[optB88-vdW//rev-vdW-DF2] Al(CH₃)₂_ads on ruthenium (0001) (remark: the same calculation in rev-vdW-DF2 missed its lab check; some starts fell apart, so it may be short-lived): E_f [reference phases: Al(s), CH₄(g), H₂(g)] = -0.55 eV
[transition-state theory on PBEsol] Cu self-adatom on Cu(100) with 25 at.% Mn in the outermost layer (remark: not checked against measurements; the added element's arrangement is assumed; the prefactor is assumed, and may be tenfold off): Γ_ex per path for adatom exchange with a surface atom at 25 °C = 0.00049 s⁻¹, Γ_ex per path for adatom exchange with a surface atom at 100 °C = 0.76 s⁻¹, Γ_ex per path for adatom exchange with a surface atom at 250 °C = 3400 s⁻¹, Γ_ex per path for adatom exchange with a surface atom at 400 °C = 350000 s⁻¹
[DFT (r2SCAN)] substitutional H on an O site (H_O) in low-density amorphous InGaZnO₄ (4.75 g/cm³), H bound to Ga/Zn at 1.60/1.77 Å, q = -1, no O closer to H than the one at 2.76 Å (remark: a learned potential made the glass; this method's wavenumbers just missed their lab check): highest harmonic wavenumber of H = 1778 cm⁻¹, net atomic charge of H from Bader analysis = -0.40 e
[a mean-field microkinetic model on r²SCAN+rVV10//rev-vdW-DF2 (worse than guessing on published processes)] thermal ALD of CoAl on Al/Co-terminated CoAl(110) from Co(EtCp)2, then Al(CH3)2Cl, then H2, doses: 10 Pa for 2 s then 100 Pa for 10 s then 100 Pa for 10 s, with 5 s purges (remark: this model missed its lab check; the model has no sink for the precursor's carbon, so any that stays limits growth; the slab's lower magnetic state isn't used; no growth of CoAl, with solid C favoured; that may be false, as this functional puts deposition too far uphill; not yet steady): net per-cycle Al growth at 300 °C = 0.00 atoms/nm², net per-cycle Co growth at 300 °C = 0.00 atoms/nm²
[binary-encounter-Bethe (BEB) theory on Hartree-Fock orbitals with an ωB97M-V threshold] gaseous InCl2(NEt2), name: dichloro(diethylamido)indium (remark: not checked against measurements): electron-impact TICS at 10 eV = 0.276 Å², electron-impact TICS at 12 eV = 0.616 Å², electron-impact TICS at 15 eV = 2.60 Å², electron-impact TICS at 20 eV = 7.50 Å², electron-impact TICS at 30 eV = 14.5 Å², electron-impact TICS at 50 eV = 20.6 Å²
[r²SCAN+rVV10] chlorine-passivated Si(100)-2×1 surface with a single Cl on every dimer atom, surface Si atom (bonded to 3 Si, and to C of the adsorbate; 1.9 Å below the adsorbate-free surface's top heavy atom) beside reacted AlMe2(OiPr) (split into C4H10AlClO (with Cl from the slab, with no bond to the surface) and CH3 (on Si)), 0.85 nm⁻² coverage (remark: other products may be lower): Si-Si bond length (min) = 2.36 Å, max. Si-Si bond distance = 2.41 Å, surface–adsorbate Si–C bond length = 1.88 Å
[rev-vdW-DF2] surface decomposition of SiICH₃* to SiCH₃* + I* on the Si termination of TiSi₂(111) in the C54 phase: Si-I bond length in the transition state (breaking bond) = 3.34 Å, magnitude of the imaginary frequency at the transition state in the rigid-slab approximation = 47 cm⁻¹, net Bader charge on the adsorbate in the activated complex = -0.39 e, ZPE difference between transition state and initial state = -0.02 eV
[ωB97M-V//ωB97X-D3(BJ)] homogeneous gas reaction SiH₂I₂ + H → SiH₂I + HI (abstraction by H): enthalpy change of the reaction at 298 K = 8.4 kJ mol⁻¹, ΔG_r at 1 bar and 100 °C = -10.1 kJ mol⁻¹, ΔG_r at 1 bar and 200 °C = -15.0 kJ mol⁻¹, ΔG_r at 1 bar and 300 °C = -19.7 kJ mol⁻¹, ΔG_r at 1 bar and 400 °C = -24.2 kJ mol⁻¹
[hybrid DFT (HSE06)] cubic aluminium arsenide, Crᵢ (remark: a lower state may be missing; a further charge may be stable; this method missed its lab check): q_min (lowest stable charge state) = 0.00 e
[RPBE on rescaled r²SCAN geometries] aluminium in Fm-3m, cubic, freestanding 0.69 nm thick membrane with (111) surface orientation, made, slab of 3 atomic layers, ordered H adlayer (7.3 atoms/nm²) on the top surface, 300 K, transport along [10-1] (remark: not checked against measurements): ballistic-limit G/W = 7.75 G₀/nm, ballistic conductance per unit area = 0.853 ×10¹⁵ S/m², ballistic conductance per area normalized to the bulk value = 0.592, conductivity ratio σ/σ_bulk assuming equal, constant relaxation times = 0.376, ballistic conductance normalised by that of the bare film for the same transport direction = 0.723
[rev-vdW-DF2] bare monoclinic HfO2(001), ordered monolayer of the thiol C8H18S (R-SH → RS* + H*, R = octyl, H* on a surface anion), 3.79 molecules per nm², 1 per cell (remark: this kind of calculation missed its lab check; such changes were mostly too negative): ΔΦ (vacuum level shift, no band bending) = -1.23 eV
[ωB97X-D3(BJ)] gaseous LiCl⁻, doublet, anion of: lithium chloride: Li Hirshfeld charge = -0.37 e, Cl Hirshfeld charge = -0.63 e, Hirshfeld N_α − N_β for the Li atom = 0.98, Hirshfeld N_α − N_β for the Cl atom = 0.02